When the (010) surface of Ti2W [P21/m] (11.2 Å film) is calculated with DFT (r2SCAN), the vacuum work function is 4.4 eV.
We ran r2SCAN+rVV10 on a two-dimensional crystal of orthorhombic WMoSeTe3 [Pmn2_1, #31] (1 ML) and found that its formation enthalpy is -0.2 eV/atom.
When the (100) surface plane of monoclinic CsVS2 [C2/c, #15] (thickness t = 10.2 Å) is calculated with MS1 (remark: doubtful: it includes the strain energy of another functional's geometry), the surface energy is 0.3 J/m2.
We ran DFT-PBEsol on monoclinic LaNdAl2O2Se4 [Cm, #8] and found that its V/N is 18 Å³ per atom.
We ran hybrid DFT (HSE06) on the (110) surface of Ta3Nb4Mn [P4/mmm] (4.5 Å film) and found that its spin polarization P close to the Fermi level is 0.90 % and its highest spin moment of any atom is 3.944 μB.
We ran r2SCAN+D3(BJ) on V substituting for Mo in Mg2Mo3O8 [P63mc] (1 in 6) and found that its total magnetic moment per cell is 1 μB and its highest spin moment of any atom is 0.636 μB.
We ran rMS-RPBEl on monoclinic Nb2RhS6 [C2/m, #12] (remark: doubtful: it includes the strain energy of another functional's geometry) and found that its formation enthalpy is -0.7 eV/atom.
When neutral Se on the Te site (Se_Te) in trigonal Hf3S2SeTe3 [P31m, #157] (27-atom supercell, elemental reference states) is calculated with r2SCAN+rVV10, the energy of formation is -0.9 eV.
We ran rev-vdW-DF2 on a two-dimensional crystal of orthorhombic NaCN4H3O [Pmma, #51] (2-layer) and found that its computed E_g (direct) is 4.642 eV.
When a neutral H vacancy in RbGaBiH [P3m1] (36-atom cell) is calculated with DFT (r2SCAN) (remark: doubtful: the moment doesn't fit the electron count, so bands are partly filled on this k-mesh), the total magnetic moment per cell is 0.750 μB and the highest spin moment of any atom is 0.146 μB.
We ran DFT (r2SCAN) on Ag substituting for Mg in LiNbO3-type MgTiO3 [R3c] (1 in 8) and found that its unit-cell edge length a is 5.102 Å, its unit cell dimension c is 13.78 Å, its ⟨d_NN⟩ (dopant site, 6-fold coordination) is 2.252 Å and its change in average atomic volume is 1.772 %.
When a neutral Zr-on-V antisite in ZrVSe4 [P21] (24-atom cell, from the pure elements) is calculated with hybrid DFT (HSE06) (remark: doubtful: it includes the strain energy of another functional's geometry), the energy of formation is -1.6 eV.
We ran DFT-PBEsol on a neutral Ge-site vacancy (V_Ge) in monoclinic Na2MnGeO4 [Pc, #7] (32-atom simulation cell) and found that its computed largest energy gap near the Fermi level is 0.497 eV and its computed HOMO-LUMO gap is 0.497 eV.
When orthorhombic Nb6AlGaC2 [Amm2, #38] is calculated with WC, the N(E) within ~0.4 eV of E_F is 0.460 states/eV per atom.
We ran DFT (r2SCAN) on a neutral W vacancy in NbVW [Imma] (36-atom cell, from the pure elements) and found that its energy of formation is 3.8 eV.
We ran DFT-PBEsol on EuPtGe [P213] and found that its N(E) within ~0.4 eV of E_F is 2.697 states/eV per atom, its spin polarization P close to the Fermi level is 89.81 % and its highest spin moment of any atom is 6.776 μB.
When monoclinic NbMoS3Se [Cm, #8] is calculated with r2SCAN+D3(BJ), the N(E) within ~0.4 eV of E_F is 0.348 states/eV per atom, the spin polarization P close to the Fermi level is 3.50 % and the highest spin moment of any atom is 0.314 μB.
When a neutral In-site vacancy (V_In) (8-fold site) in monoclinic Ca3Zn8In3 [C2/m, #12] (28-atom simulation cell) is calculated with DFT (r2SCAN), the mean outward displacement of first-shell atoms from the defect site is -0.050 Å and the largest displacement of a host atom is 0.180 Å.
We ran hybrid DFT (HSE06) on cubic strontium titanium trioxide and found that its computed largest energy gap near the Fermi level is 3.322 eV and its computed HOMO-LUMO gap is 3.322 eV. In experiments on it, the band gap is 3.25 eV (cubic perovskite).
When the (11-20) surface of Ni3Fe [R-3m] (6.2 Å film) is calculated with HSE12s (remark: doubtful: the run may have ended in a false, metastable or unconverged electronic or spin state), the N(E) within ~0.2 eV of E_F is 0.185 states/eV per atom, the spin polarization P close to the Fermi level is 18.15 % and the highest spin moment of any atom is 3.450 μB.
We ran r2SCAN+SOC on HfZrTi3N5 [I4mm] and found that its N(E) within ~0.4 eV of E_F is 0.404 states/eV per atom.
When the (101) surface of U3Si [I4/mcm] (9.7 Å film) is calculated with HSE03, the vacuum work function is 3.5 eV.
When an Ag substitutional on Ti (Ag_Ti) in NiAs-type titanium monosulphide (1 out of 18) is calculated with DFT-PBEsol, the N(E) within ~0.4 eV of E_F is 0.604 states/eV per atom.
We ran DFT (r2SCAN) on tetragonal Ba2Nb5O9 [P4/mmm, #123] and found that its N(E) within ~0.4 eV of E_F is 0.168 states/eV per atom.